GaPSeS3 in P1 / r²SCAN / position of the strongest Raman peak 225 1/cm / area percentage of the strongest Raman peak 28 / scattering efficiency of the most intense Raman band 1000 ×10⁻⁹ per cm per sr / Raman scattering efficiency integrated over the whole spectrum 3600 ×10⁻⁹ per cm per sr / mean ε_∞ 5.47
GaSb₃(PO₄)₆ in R3 / r²SCAN / position of the strongest Raman peak 436 1/cm / area percentage of the strongest Raman peak 16 / scattering efficiency of the most intense Raman band 77 ×10⁻⁹ per cm per sr / Raman scattering efficiency integrated over the whole spectrum 470 ×10⁻⁹ per cm per sr / mean ε_∞ 2.79
wurtzite-stannite Cu₂MgSiS₄ / r²SCAN / position of the strongest Raman peak 387 1/cm / area percentage of the strongest Raman peak 34 / scattering efficiency of the most intense Raman band 1100 ×10⁻⁹ per cm per sr / Raman scattering efficiency integrated over the whole spectrum 3200 ×10⁻⁹ per cm per sr / mean ε_∞ 6.02
BaSr₃Zr₄O₁₂ in Pm / r²SCAN / position of the strongest Raman peak 132 1/cm / area percentage of the strongest Raman peak 12 / scattering efficiency of the most intense Raman band 23 ×10⁻⁹ per cm per sr / Raman scattering efficiency integrated over the whole spectrum 190 ×10⁻⁹ per cm per sr / mean ε_∞ 4.31
Sr₄LaO(BO₃)₃ in Cm / r²SCAN / position of the strongest Raman peak 307 1/cm / area percentage of the strongest Raman peak 17 / scattering efficiency of the most intense Raman band 16 ×10⁻⁹ per cm per sr / Raman scattering efficiency integrated over the whole spectrum 97 ×10⁻⁹ per cm per sr / mean ε_∞ 3.00
Zr₂Pt₂AlBi in I4̄2d / r²SCAN / position of the strongest Raman peak 115 1/cm / area percentage of the strongest Raman peak 30 / scattering efficiency of the most intense Raman band 3900 ×10⁻⁹ per cm per sr / Raman scattering efficiency integrated over the whole spectrum 13000 ×10⁻⁹ per cm per sr / mean ε_∞ 17.32
Ca2Ti7O16 in R-3 / r²SCAN / position of the strongest Raman peak 262 1/cm / area percentage of the strongest Raman peak 17 / scattering efficiency of the most intense Raman band 370 ×10⁻⁹ per cm per sr / Raman scattering efficiency integrated over the whole spectrum 2200 ×10⁻⁹ per cm per sr / mean ε_∞ 6.17
Ba₅As₂O₂ in Ima2 / r²SCAN+rVV10 and r²SCAN / position of the strongest Raman peak 157 1/cm / area percentage of the strongest Raman peak 22 / scattering efficiency of the most intense Raman band 690 ×10⁻⁹ per cm per sr / Raman scattering efficiency integrated over the whole spectrum 3100 ×10⁻⁹ per cm per sr / mean ε_∞ 6.56
TlCu₂TaS₄ in Ama2 / r²SCAN / position of the strongest Raman peak 432 1/cm / area percentage of the strongest Raman peak 19 / scattering efficiency of the most intense Raman band 720 ×10⁻⁹ per cm per sr / Raman scattering efficiency integrated over the whole spectrum 3800 ×10⁻⁹ per cm per sr / mean ε_∞ 6.01
Mg4Nb2O9 in P-3c1 / r²SCAN / position of the strongest Raman peak 807 1/cm / area percentage of the strongest Raman peak 39 / scattering efficiency of the most intense Raman band 190 ×10⁻⁹ per cm per sr / Raman scattering efficiency integrated over the whole spectrum 490 ×10⁻⁹ per cm per sr / mean ε_∞ 3.80
cubic BaF₂ in Fm3̄m / r²SCAN / position of the strongest Raman peak 243 1/cm / area percentage of the strongest Raman peak 100 / scattering efficiency of the most intense Raman band 39 ×10⁻⁹ per cm per sr / Raman scattering efficiency integrated over the whole spectrum 39 ×10⁻⁹ per cm per sr / mean ε_∞ 2.27; vs observed: electronic permittivity 2.16
benitoite-type KCaP₃O₉ / r²SCAN / position of the strongest Raman peak 1172 1/cm / area percentage of the strongest Raman peak 28 / scattering efficiency of the most intense Raman band 38 ×10⁻⁹ per cm per sr / Raman scattering efficiency integrated over the whole spectrum 140 ×10⁻⁹ per cm per sr / mean ε_∞ 2.30
huntite-type NdAl₃(BO₃)₄ / r²SCAN / position of the strongest Raman peak 1023 1/cm / area percentage of the strongest Raman peak 24 / scattering efficiency of the most intense Raman band 11 ×10⁻⁹ per cm per sr / Raman scattering efficiency integrated over the whole spectrum 47 ×10⁻⁹ per cm per sr / mean ε_∞ 3.13
BaSn₃O₄ in P6̄2c / r²SCAN / position of the strongest Raman peak 380 1/cm / area percentage of the strongest Raman peak 29 / scattering efficiency of the most intense Raman band 720 ×10⁻⁹ per cm per sr / Raman scattering efficiency integrated over the whole spectrum 2500 ×10⁻⁹ per cm per sr / mean ε_∞ 5.50
SrHCl in P4/nmm / r²SCAN / position of the strongest Raman peak 912 1/cm / area percentage of the strongest Raman peak 36 / scattering efficiency of the most intense Raman band 44 ×10⁻⁹ per cm per sr / Raman scattering efficiency integrated over the whole spectrum 130 ×10⁻⁹ per cm per sr / mean ε_∞ 3.33
ScSiSe₃ in R3̄ / r²SCAN+rVV10 and r²SCAN / position of the strongest Raman peak 158 1/cm / area percentage of the strongest Raman peak 31 / scattering efficiency of the most intense Raman band 1700 ×10⁻⁹ per cm per sr / Raman scattering efficiency integrated over the whole spectrum 5300 ×10⁻⁹ per cm per sr / mean ε_∞ 7.19
chalcopyrite GaAlAs₂ / r²SCAN / position of the strongest Raman peak 248 1/cm / area percentage of the strongest Raman peak 26 / scattering efficiency of the most intense Raman band 470 ×10⁻⁹ per cm per sr / Raman scattering efficiency integrated over the whole spectrum 1800 ×10⁻⁹ per cm per sr / mean ε_∞ 9.65
ScIn(BO3)2 in R-3 / r²SCAN / position of the strongest Raman peak 376 1/cm / area percentage of the strongest Raman peak 43 / scattering efficiency of the most intense Raman band 67 ×10⁻⁹ per cm per sr / Raman scattering efficiency integrated over the whole spectrum 150 ×10⁻⁹ per cm per sr / mean ε_∞ 3.54
La₂N₂S in C2/c / r²SCAN / position of the strongest Raman peak 1052 1/cm / area percentage of the strongest Raman peak 73 / scattering efficiency of the most intense Raman band 25000 ×10⁻⁹ per cm per sr / Raman scattering efficiency integrated over the whole spectrum 35000 ×10⁻⁹ per cm per sr / mean ε_∞ 8.39
Zn₂GeSe₄ in I4̄ / r²SCAN / position of the strongest Raman peak 205 1/cm / area percentage of the strongest Raman peak 41 / scattering efficiency of the most intense Raman band 4500 ×10⁻⁹ per cm per sr / Raman scattering efficiency integrated over the whole spectrum 11000 ×10⁻⁹ per cm per sr / mean ε_∞ 7.18
BaZnSnF₆ in P3 / r²SCAN / position of the strongest Raman peak 61 1/cm / area percentage of the strongest Raman peak 33 / scattering efficiency of the most intense Raman band 35 ×10⁻⁹ per cm per sr / Raman scattering efficiency integrated over the whole spectrum 110 ×10⁻⁹ per cm per sr / mean ε_∞ 2.81
Rb₂Hg₂PdCl₈ in C2/m / r²SCAN+rVV10 and r²SCAN / position of the strongest Raman peak 278 1/cm / area percentage of the strongest Raman peak 35 / scattering efficiency of the most intense Raman band 620 ×10⁻⁹ per cm per sr / Raman scattering efficiency integrated over the whole spectrum 1800 ×10⁻⁹ per cm per sr / mean ε_∞ 3.38
Mg₃WN₄ in Pmn2₁ / r²SCAN / position of the strongest Raman peak 911 1/cm / area percentage of the strongest Raman peak 51 / scattering efficiency of the most intense Raman band 240 ×10⁻⁹ per cm per sr / Raman scattering efficiency integrated over the whole spectrum 470 ×10⁻⁹ per cm per sr / mean ε_∞ 4.57
BaAg2GeSe2S2 in C2 / r²SCAN+rVV10 and r²SCAN / position of the strongest Raman peak 245 1/cm / area percentage of the strongest Raman peak 30 / scattering efficiency of the most intense Raman band 2200 ×10⁻⁹ per cm per sr / Raman scattering efficiency integrated over the whole spectrum 7400 ×10⁻⁹ per cm per sr / mean ε_∞ 6.55